Computed values

ωB97M-V//PBE0-D3(BJ) run on gas-phase reaction RhCp(CO)2 → RhCp(CO) + CO (remark: not checked against measurements; a ground state's spin is unsure) finished: bond dissociation enthalpy at 298 K = 209.9 kJ/mol, reaction Gibbs energy, Δ_rG, at T = 298 K and p = 1 bar = 164 kJ/mol, reaction Gibbs energy, Δ_rG, at T = 500 K and p = 1 bar = 131 kJ/mol, reaction Gibbs energy, Δ_rG, at T = 700 K and p = 1 bar = 100 kJ/mol